Computed values

Calculations on an O atom (of a hydroxyl; neighbours Ga at 1.86 Å (which has 4 O), Zn at 2.04 Å (4 O), Zn at 2.48 Å (5 O); H at 0.985 Å; 0.99 Å from the defect) at interstitial H (charge +1; as a hydroxyl; nearest metals Zn at 2.3 Å, Ga at 2.5 Å, Zn at 2.6 Å, Ga at 2.7 Å and Zn at 3.4 Å) in InGaZnO4 in the amorphous phase with r2SCAN with half a core hole (remark: such values missed their lab check; a learned potential made the glass) yield a shift of the onset of the O K-edge absorption (relative to the same atom without the defect) of 2.20 eV and a shift of the centroid of the O K-edge absorption (relative to the same atom without the defect) of 1.24 eV.
With HISS, we obtain for the C_O-H_i associate in alpha-quartz silicon dioxide (spin state with total moment 1 μB for defect charge 0 and 0 μB for defect charge -1) (remark: such values missed their lab check) a relaxation energy (charge 0, from the geometry of charge -1) of 1.21 eV, a Huang Rhys factor (charge 0, from the geometry of charge -1) of 20, an effective phonon energy (charge 0, along the 0/-1 configuration coordinate) of 51 meV, a relaxation energy (charge -1, from the geometry of charge 0) of 1.20 eV, a Huang Rhys factor (charge -1, from the geometry of charge 0) of 19 and an effective phonon energy (charge -1, along the 0/-1 configuration coordinate) of 53 meV.
With HSE06 on r2SCAN+rVV10 geometries, we obtain for HfO2 in space group Pca2₁ (No. 29) ((011) film, ε_biax = -3%, homogeneous ferroelectric switching, layer-swapping path (polar to spacer, spacer to polar)) a theoretical band gap (at the transition state) of 6.3 eV.
Calculations on the reaction MoOF4 → MoOF3* + F* at a full inhibitor layer of butanethiol (bound by BuSH → C4H9S* + ½ H2; 5.9 per nm²) on bare Mo(110) (1.54 nm² cell, gas at 10 Pa) with transition-state theory on rev-vdW-DF2//r2SCAN+rVV10 (remark: not checked against measurements; from a constrained structure, not a true saddle; its electronic state is in doubt; the inhibitors move aside, over an unknown barrier; the top may be a constrained point on the way into the layer; with estimated vibrations) yield a log10 of the reverse rate constant in s⁻¹ (400 °C) of -0.9.